Calculated properties

Task: estimate the DFT-PBEsol result for Cd3Zn4S6Se (space group R3m).
Answer: min. optical phonon freq. at Γ (imag. as negative) 26.65 cm^-1